Computed values

[r2SCAN+rVV10] zinc-blende ZnS(110) with one H2S per top-layer Zn, one third dissociated to SH + H, Br atom (bonded to Zn of the surface; accepting 2 H bonds from S) of reacted HBr (split into Br (on Zn) and H (on S)), adsorbed at an areal density of 0.82/nm² (remark: the surface is metastable, as it has a lower form; other products may be lower): Br(adsorbate)-Zn(surface) bond distance = 2.44 Å, closest H···acceptor contact distance in hydrogen bonds received from S–H groups = 2.23 Å, height h above the top non-H atom of the adsorbate-free slab = 0.0 Å